an O vacancy in amorphous Ga-Zn oxide (Ga:Zn = 1:5), 150-atom sample no. 1 by r2SCAN + transition-state theory (remark: a learned potential made the glass; not checked against measurements) => log₁₀(D₀ / cm² s⁻¹) for charge state +2, 100–400 °C -1.4
gas-phase oxidative addition of HI to RuCl4 to form RuHCl4I by transition-state theory with Eckart tunneling on PW6B95-D3(BJ)//ωB97X-D3(BJ) (remark: the same calculation in ωB97M-V missed its lab check on rates; a ground state's spin is unsure; spin-contaminated; needs a change of spin, so may be far slower; a far lower saddle may exist; may be far slower at low pressure; a path in another spin may be far faster) => log₁₀ k∞ at 100 °C (triplet PES, k∞ in cm³ molec⁻¹ s⁻¹) -30.0, log₁₀ k∞ at 200 °C (triplet PES, k∞ in cm³ molec⁻¹ s⁻¹) -26.2, log₁₀ k∞ at 300 °C (triplet PES, k∞ in cm³ molec⁻¹ s⁻¹) -23.7, log₁₀ k∞ at 400 °C (triplet PES, k∞ in cm³ molec⁻¹ s⁻¹) -21.9